Simulation summary

We ran PBEsol+D3(BJ) on SrCaAuN in Cmcm and found that its volume is 20.1 Å³ per atom. When PtNi4Cu4 in I4/mmm is calculated with DFT (r2SCAN) (remark: without LO-TO splitting), the highest zone-center phonon is 259 cm⁻¹. When a neutral Zn_{i} center in Zn8SeTe7 in Cm, #8 (32-atom cell, from the pure elements) is calculated with hybrid DFT (HSE06) (remark: doubtful: it includes the strain energy of another functional's geometry), the formation energy is 2.16 eV. We ran DFT (r2SCAN) on the (110) surface of Mg2CuAl in P4mm (6.4 Å film) and found that its mean distance to the nearest neighbour is 2.643 Å, its distance between the film's outermost nuclei is 4.652 Å and its shortest distance between two atoms is 2.421 Å. When an In_{Ge} center (site 3 of 3) in γ-PbGe4O9 (1 in 8) is calculated with DFT-PBEsol (remark: doubtful), the net spin moment of the cell is 0.480 μB and the largest spin moment on one atom is 0.069 μB. We ran DFT (LDA) on In2AlGa3Te5Se in Cm, #8 (remark: doubtful: it includes the strain energy of another functional's geometry) and found that its energy of mixing from In2Ga4Te5Se and In2Al4Te5Se in the Cm structure is -1.378 meV/atom. When CdZn3STe3 in Amm2 is calculated with hybrid DFT (HSE06), the hole mass (harmonic mean over directions) is 0.257 m_e. We ran DFT-PBEsol on a (11-20) film of MgHfAs2 (about 8 Å thick (on the ordered crystal's own axes)) and found that its density of states within about 0.2 eV of the Fermi level is 0.199 states/eV per atom. When a Rh2NiAl(110) slab in Fm-3m, #225 (4.2 Å film) is calculated with DFT-PBEsol, the magnetic moment is 0.42 μB per atom. We ran DFT-PBEsol on the (010) surface of Cd2ZnSeTe2 in Cmc21 (3.8 Å film) and found that its ionization energy is 5.45 eV. When a UMoC2(001) slab in Pnma, #62 (11.0 Å film) is calculated with hybrid DFT (HSE06), the computed band gap is 0.00 eV. We ran DFT (r2SCAN) on a neutral Se-on-Ga antisite in Ga2Se3 in I41md (40-atom cell) (remark: doubtful) and found that its computed widest gap near the Fermi level is 0.978 eV. Experiment gives undoped Ga2Se3 (phase not stated) a band gap of 1.9 eV. We ran DFT (r2SCAN) on SnGe4Si in Pm, #6 and found that its lattice constant a is 7.091 Å, its lattice constant b is 4.087 Å and its lattice constant c is 10.02 Å. When a CrB-type MnB(100) slab (5.8 Å film) is calculated with DFT (r2SCAN), the magnetic moment is 1.37 μB per atom. We ran HISS on Ru3Te8 in R-3, #148 and found that its computed widest gap near the Fermi level is 0.387 eV and its computed gap between filled and empty levels is 0.000 eV. When an Ir_{Si} center in beta-cristobalite SiO2 in I-42d, #122 (12.5% Ir) is calculated with DFT (r2SCAN), the computed gap between filled and empty levels is 1.073 eV.